First-principles data

Pb3Se4 (space group Pbam) was studied in B3PW91, where its computed band gap E_g equals 0.5 eV.
Within HSE06, Rh7Au (space group Fm-3m, no. 225) (+1.2% uniaxial strain parallel to [110]) is found to have a computed band gap E_g of 0.0 eV.